DFT results

| crystal | space group | theory | remark | formation energy [eV/atom] |
|---|---|---|---|---|
| trigonal ordered Zr0.75Ti0.25Re2 | P3m1 | revTPSS | doubtful: it includes the strain energy of another functional's geometry | -0.3 |
| cubic Y4P3S | Pm-3m | LDA | - | -1.9 |
| orthorhombic Nb3O7F | Cmmm | PBE | - | -2.7 |
| monoclinic ordered TaAs0.75P0.25 | C2 | PBE | - | -0.6 |